| Crystal | Symmetry | Method | Result |
|---|---|---|---|
| YCu5Au7 | Imm2 | r2SCAN | Fermi-level DOS including spin-orbit effects 0.31 per eV per atom |
| RhPu2N2 | I4/mmm, #139 | r2SCAN | minimum rhodium–nitrogen bond distance d_min 2.09 Å; minimum plutonium–nitrogen bond distance d_min 2.31 Å |
| CoNiPd2 | P-1 | r2SCAN | magnitude of the Ni quadrupole coupling constant 5.80 MHz; highest NQR transition frequency for Ni 2.92 MHz |
| YCuGa6 | P4/mmm, #123 | r2SCAN | CIELAB lightness L* 83; a* 0.00; b* value -2; C* value in CIELAB color space 2 |
| Cs2LuF5 | C2/m | r2SCAN | minimum lutetium–fluorine bond distance d_min 2.09 Å; minimum cesium–fluorine bond distance d_min 2.98 Å |
| CaCuSbSe3 | P21/m, #11 | r2SCAN | magnitude of the Cu quadrupole coupling constant 12.7 MHz; highest NQR transition frequency for Cu 6.36 MHz; V_zz(Sb) -6.55 ×10²¹ V/m²; Sb quadrupolar asymmetry parameter η_Q 0.35; magnitude of the Sb quadrupole coupling constant 85.9 MHz; highest NQR transition frequency for Sb 25.2 MHz |
| HoPd2Si | Pnma, #62 | r2SCAN | minimum palladium–silicon bond distance d_min 2.47 Å; minimum holmium–palladium bond distance d_min 2.95 Å |
| NiRhZnIn | F-43m | r2SCAN | real part ε_1 of the complex permittivity for 633 nm light -3.7; imaginary part of the relative permittivity at 633 nm 15 |
| AgInGa | F-43m | r2SCAN | D(E_F) 0.33 per eV per atom |
| Tm3Sb | P42/n | r2SCAN+rVV10 | plasma energy ħω_p 1.44 eV; RMS Fermi velocity 1.71 ×10⁵ m/s; resistivity–mean free path product (ρλ) 44.6 ×10⁻¹⁶ Ω m²; plasma frequency along the direction where it is lowest 1.15 eV; plasma frequency along the direction where it is highest 1.89 eV; resistivity scaling figure of merit ρλ for the best axis 28.2 ×10⁻¹⁶ Ω m² |
| Ca3Cu2Ge2 | Pbcm, #57 | r2SCAN | occupation n_3d per Cu atom 9.8; mean energy of the filled copper 3d states measured from the Fermi level -3.27 eV; occupation n_4s per Ge atom 1.7; mean energy of the filled germanium 4s states measured from the Fermi level -8.51 eV; occupation n_4p per Ge atom 4.2; mean energy of the filled germanium 4p states measured from the Fermi level -2.25 eV |
| TiN | R3m, #160 | r2SCAN | imaginary part of the interband dielectric function at 3 eV 7.6; imaginary part of the interband dielectric function at 5 eV 7.5 |
| SrMg4In4 | P42/nmc, #137 | r2SCAN | magnitude of the Mg quadrupole coupling constant 2.95 MHz; highest NQR transition frequency for Mg 0.850 MHz; V_zz(In) -11.0 ×10²¹ V/m²; In quadrupolar asymmetry parameter η_Q 0.77; magnitude of the In quadrupole coupling constant 205 MHz; highest NQR transition frequency for In 32.5 MHz |
| Na3NO4 | Pbca, #61 | r2SCAN with spin–orbit coupling | electronic band gap at the r2SCAN+SOC level 4.69 eV |
| Y2MnSbO7 | Imma, #74 | r2SCAN+U | Mn-projected spin moment magnitude from a calculation with spin-orbit coupling 3.42 Bohr magnetons; net μ_spin (SOC) 4.00 μB per formula unit |
| La2SiTe | R-3m, #166 | r2SCAN+rVV10 | CIELAB lightness L* 64; a* -3; b* value -5; C* value in CIELAB color space 5 |